We ran HLE17 on Cu<sub>8</sub>Ni<sub>2</sub>RhRu in No. 139 and found that its density of states within about 0.4 eV of the Fermi energy is 0.544 states/eV per atom and its maximum local spin moment is 1.786 μB. We ran optB88-vdW on Mo<sub>3</sub>V<sub>2</sub>Ta in No. 139 and found that its density of states within about 0.4 eV of the Fermi energy is 0.787 states/eV per atom. When SnSi<sub>4</sub>C in No. 156 (-3% biaxial strain parallel to (0001), zero out-of-plane strain) is calculated with HSE06, the density of states within about 0.4 eV of the Fermi energy is 0.197 states/eV per atom. When ZnHg3P8 in C2/m (+1.5% biaxial strain in the (100) plane, other dimensions held) is calculated with r2SCAN+D3(BJ) (remark: doubtful: a control may not isolate what it is meant to, or may not be quite as described), the density of states within about 0.4 eV of the Fermi energy is 0.160 states/eV per atom, the ΔE vs. the undeformed cell is 3.343 meV atom⁻¹ and the mean in-plane stress σ<sub>∥</sub> (positive = tensile) is 1.767 GPa. We ran r2SCAN on WMo4Al3 in I4/mcm and found that its density of states within about 0.4 eV of the Fermi energy is 0.536 states/eV per atom. We ran HSE06 on Ti<sub>3</sub>HfCN<sub>2</sub> in No. 1 (-2.4% uniaxial deformation along [100], cell otherwise fixed) and found that its density of states within about 0.4 eV of the Fermi energy is 0.243 states/eV per atom, its ΔE vs. the undeformed cell is 9.043 meV atom⁻¹ and its uniaxial stress σ (positive in tension) is -10.76 GPa. We ran MS-B86bl on NbCoNiAl in P-43m (remark: doubtful) and found that its density of states within about 0.4 eV of the Fermi energy is 0.530 states/eV per atom. We ran PBEsol on CrSc<sub>3</sub>N<sub>4</sub> in No. 13 (remark: not the ground state) and found that its density of states within about 0.4 eV of the Fermi energy is 0.234 states/eV per atom, its spin polarization ratio near the Fermi energy is 58.22 % and its maximum local spin moment is 2.396 μB. We ran HSE06 on Hf<sub>3</sub>VS<sub>4</sub>Te<sub>4</sub> in No. 156 (sheared by +2.4% between the [11-20] and [0001] axes) and found that its density of states within about 0.4 eV of the Fermi energy is 0.172 states/eV per atom, its spin polarization ratio near the Fermi energy is 19.30 % and its maximum local spin moment is 1.945 μB. When Mo2Re2S5Te3 in P3m1 is calculated with r2SCAN, the density of states within about 0.4 eV of the Fermi energy is 0.411 states/eV per atom. When AgCuHgGeSe4 in Ama2 is calculated with r2SCAN, the density of states within about 0.4 eV of the Fermi energy is 0.390 states/eV per atom. When Ga<sub>2</sub>ZnCuRh<sub>4</sub> in No. 123 (P4/mmm-ordered, unlike-pair fraction 100%) is calculated with SOGGA, the density of states within about 0.4 eV of the Fermi energy is 0.679 states/eV per atom. We ran HSE06 on Al<sub>4</sub>Ni<sub>4</sub>Ru<sub>3</sub>FeMn<sub>4</sub> in No. 215 (lattice fixed to that of Mn<sub>4</sub>FeRu<sub>3</sub>Ni<sub>4</sub>Ga<sub>4</sub>) and found that its density of states within about 0.4 eV of the Fermi energy is 0.190 states/eV per atom, its spin polarization ratio near the Fermi energy is 45.16 % and its maximum local spin moment is 4.069 μB. When Cu<sub>3</sub>Mn<sub>4</sub>LuO<sub>12</sub> in No. 204 is calculated with r2SCAN, the density of states within about 0.4 eV of the Fermi energy is 0.201 states/eV per atom, the spin polarization ratio near the Fermi energy is 11.31 % and the maximum local spin moment is 2.958 μB. When CSi<sub>7</sub> in No. 166 is calculated with WC, the density of states within about 0.4 eV of the Fermi energy is 0.110 states/eV per atom. When CuRuTaMg in No. 131 is calculated with r2SCAN, the density of states within about 0.4 eV of the Fermi energy is 0.617 states/eV per atom and the energy relative to the ordered F-43m structure is 20.95 meV atom⁻¹.